H-terminated Ge(110) (one H per surface Ge atom), etch step (*Ge)(*GeH)2Ge• + CH3Cl(g) → (*Ge)(*GeH)2GeCl + CH3(g) (the dangling bond taking Cl from CH3Cl), 1.36 nm² slab model
functional: HSE06-D3(BJ)//r2SCAN+rVV10
remark: its k-points omit Γ, so the gap may be too wide
calculated initial thin-slab band gap including surface states: 1.14 eV
position of the slab's highest filled level prior to reaction, with the vacuum level set to zero: -5.04 eV
lowest unoccupied level of the slab relative to the vacuum level before reaction: -3.90 eV
calculated electronic gap of the thin slab model at the TS geometry, counting surface states: 1.38 eV
calculated post-step slab gap (thin slab, incl. surface states, free of gaseous products): 2.47 eV
highest occupied energy level of the slab relative to vacuum after the reaction step and removal of any gaseous product: -5.38 eV

a-Si3N4 with coverages of 4.3 nm⁻² for F and 4.3 nm⁻² for NH, etch step (*N)3SiF + H(g) → (*N)2SiF• + *NH (H• breaking the Si-N back bond, from the N side), initial Si coordination: F at 1.58, N at 1.73, N at 1.77, N at 1.80 Å, bond broken: 1.73 Å, lateral cell area 1.16 nm²
functional: HSE06-D3(BJ)//r2SCAN+rVV10
remark: one patch of a glass that a learned potential made; one site of one small amorphous model; the saddle covers only a later part of the step; the surface is metastable, as it has a lower form
calculated electronic gap of the thin slab model at the TS geometry, counting surface states: 1.65 eV

clean Si(001)-2×1, reaction GeH3C4H9(g) → GeH2C4H9* + H* (dissociative adsorption) at neighbouring atoms of two dimers in one row (bare Si and bare Si), 2.36 nm² cell
functional: r2SCAN+rVV10
remark: its k-points omit Γ, so the gap may be too wide
calculated band gap of the thin slab before the reaction step (surface states included): 0.58 eV
calculated E_gap (thin slab, incl. surface states, TS): 0.57 eV

α-cristobalite SiO2(101) with 4.9 NH2 per 100 Å², etch step (*O)3Si(OH) + H2O(g) → (*O)2Si(OH)2 + *OH (H2O breaking the Si-O back bond), 1.63 nm² slab model
functional: HSE06-D3(BJ)//r2SCAN+rVV10
remark: the surface is metastable, as it has a lower form
calculated initial thin-slab band gap including surface states: 6.18 eV
position of the slab's highest filled level prior to reaction, with the vacuum level set to zero: -6.90 eV
lowest unoccupied level of the slab relative to the vacuum level before reaction: -0.72 eV
calculated electronic gap of the thin slab model at the TS geometry, counting surface states: 6.08 eV
calculated band gap of the thin slab with adsorbed products, including surface states: 6.17 eV

hydroxylated monoclinic ZrO2(001), with 7.5 bridging OH per nm², reaction O-H* + O-Ta(NMe2)4* → (O)2Ta(NMe2)3* + HNMe2 (later ligand exchange; following O-H* + Ta(NMe2)5 → O-Ta(NMe2)4* + HNMe2; the grafted Ta is bonded to two O of the surface), lateral cell size 1.07 nm²
functional: HSE06-D3(BJ)//r2SCAN+rVV10
calculated band gap of the thin slab before the reaction step (surface states included): 3.59 eV
ε_HOMO of the starting slab relative to the vacuum level: -5.26 eV
slab LUMO energy relative to vacuum before the reaction step: -1.68 eV
calculated E_gap (thin slab, incl. surface states, TS): 3.57 eV

hydroxylated α-Al2O3(0001), with 15.3 bridging OH per nm², reaction O-AlMe(OiPr)* + O → O-AlMe(OCMe2)* + OH (hydrogen abstraction by a radical; following O-H* + AlMe2(OiPr) → O-AlMe(OiPr)* + CH4; the grafted Al is bonded to one O and one OH of the surface), 1.37 nm² cell
functional: HSE06-D3(BJ)//r2SCAN+rVV10
calculated band gap of the thin slab before the reaction step (surface states included): 5.50 eV
ε_HOMO of the starting slab relative to the vacuum level: -6.43 eV
slab LUMO energy relative to vacuum before the reaction step: -0.92 eV

hydroxylated monoclinic HfO2(-111), with 2.3 terminal OH and 2.3 bridging OH per nm², reaction O-H* + BCl3 → O-BCl2* + HCl (first ligand exchange), 1.31 nm² cell
functional: HSE06-D3(BJ)//r2SCAN+rVV10
calculated band gap of the thin slab before the reaction step (surface states included): 5.93 eV
ε_HOMO of the starting slab relative to the vacuum level: -7.75 eV
slab LUMO energy relative to vacuum before the reaction step: -1.82 eV
calculated E_LUMO − E_HOMO of the thin slab after the step (surface states counted, any volatile product removed): 5.92 eV
highest occupied level of the slab relative to the vacuum level after the reaction and removal of any gaseous product: -8.02 eV
energy of the slab's lowest unoccupied state relative to the vacuum level after reaction and removal of any gas-phase product: -2.10 eV